Within r2SCAN, the (10-10) surface of Pd3PtTe4 (P-3m1) (10.8 Å film) is found to have an electron work function of 4.83 eV.

Within PBE, the (11-20) facet of PdCoOSe (R3m) (film 7.9 angstroms in thickness) is found to have an electron work function of 4.97 eV.